Simulation summary

Formula	Space group	Case	Method	Local magnetic moment of the Os defect atom along the cell's [μB]
tetragonal Os$_{2}$Al$_{3}$	I4/mmm	Os$_{\mathrm{Al}}$ center, Wyckoff position 2a of Al	RPBE	1.13